At the r2SCAN level, the 193Ir Mössbauer spectrum of YCoIrSi2 (space group I-4m2, No. 119) shows an Ir isomer shift relative to Ir metal of 0.52 mm/s.
According to r2SCAN, Ca2Co2Rh3B4 (space group Fmmm) has a nearest-neighbour Co–B distance of 1.98 Å, a nearest-neighbour Rh–B distance of 2.16 Å and a nearest-neighbour Ca–B distance of 2.82 Å.